DFT results

LaScO3 (P-6m2), neutral O vacancy, 45-atom cell, from the pure elements by BEEF-vdW (remark: doubtful: it includes the strain energy of another functional's geometry) => defect formation enthalpy ΔH$_{f}$ 5.60 eV
hafnium diantimonide (HfSb$_{2}$) (P4/nmm), neutral Sb antisite on the Hf site, Sb-rich environment, 24 atoms per supercell by optB88-vdW (remark: doubtful: it includes the strain energy of another functional's geometry) => defect formation enthalpy ΔH$_{f}$ 1.76 eV
WGeSi (I4mm), neutral W-site vacancy (next to 5 Ge and 5 Si), 36-atom simulation cell, with respect to the elemental phases by DFT-PBEsol (remark: doubtful: it relaxed to a cell whose proportions differ from the given one's by over 8%) => defect formation enthalpy ΔH$_{f}$ 2.61 eV
Sn$_{4}$GeS$_{4}$Se (Cm), neutral Sn-site vacancy (site 1 of 4), 30-atom simulation cell, with respect to the elemental phases by DFT-r2SCAN (remark: doubtful: it includes the strain energy of another functional's geometry) => defect formation enthalpy ΔH$_{f}$ 0.01 eV
Ta2WRu9 (P4/mmm), neutral Ta vacancy, 48-atom cell, from the pure elements by DFT-PBEsol => defect formation enthalpy ΔH$_{f}$ 4.77 eV
InGa3NAs3 (Pm), neutral As vacancy (next to 2 Ga and 2 In), 32-atom cell, from the pure elements by r2SCAN+rVV10 (remark: doubtful: it includes the strain energy of another functional's geometry) => defect formation enthalpy ΔH$_{f}$ 1.74 eV
ScRu$_{2}$Ge$_{2}$ (I4/mmm), neutral Ru antisite on the Sc site, 25-atom simulation cell, with respect to the elemental phases by optB88-vdW (remark: doubtful: it includes the strain energy of another functional's geometry) => defect formation enthalpy ΔH$_{f}$ 4.04 eV
MgZn$_{7}$O$_{8}$ (C2), neutral O-site vacancy (site 4 of 4), 32-atom simulation cell, with respect to the elemental phases by DFT-HSE06 (remark: doubtful: it includes the strain energy of another functional's geometry) => defect formation enthalpy ΔH$_{f}$ 4.42 eV
ScHf$_{2}$Ga$_{9}$ (P4/mmm), neutral Ga antisite on the Sc site, 48-atom simulation cell, with respect to the elemental phases by MACE-MPA-0 (machine-learned potential) => defect formation enthalpy ΔH$_{f}$ 2.76 eV
MgCd$_{3}$Hg$_{3}$Te$_{7}$ (Cm), neutral Te-site vacancy (site 5 of 7), 42-atom simulation cell, with respect to the elemental phases by AM05 (remark: doubtful: it includes the strain energy of another functional's geometry) => defect formation enthalpy ΔH$_{f}$ 2.24 eV
Sc6Te2Se (C2/m), neutral Sc vacancy (next to 2 Se), 27-atom cell, from the pure elements by PET-OMat-S (machine-learned potential) => defect formation enthalpy ΔH$_{f}$ 0.87 eV
Ca$_{6}$Zn$_{5}$Sn (Immm), neutral Ca-site vacancy (next to 6 Ca, 2 Sn and 6 Zn), 24-atom simulation cell, with respect to the elemental phases by PET-MAD-S 1.6 (machine-learned potential) => defect formation enthalpy ΔH$_{f}$ 1.61 eV
VW4O12 (I4/mmm), neutral V interstitial, 34-atom cell, from the pure elements by DFT-r2SCAN => defect formation enthalpy ΔH$_{f}$ -0.69 eV
CsMnVCl$_{6}$ (P312), neutral interstitial Cu, 27-atom simulation cell, with respect to the elemental phases by MACE-MPA-0 (machine-learned potential) => defect formation enthalpy ΔH$_{f}$ 0.79 eV
Fe9Pt2Ni (P4/mmm), neutral Ni vacancy, 48-atom cell, from the pure elements by PET-OMat-S (machine-learned potential) => defect formation enthalpy ΔH$_{f}$ 1.77 eV
HfTiNi2Cu2Ga2 (P-4m2), neutral Cu vacancy, 32-atom cell, from the pure elements by DFT-r2SCAN => defect formation enthalpy ΔH$_{f}$ 0.07 eV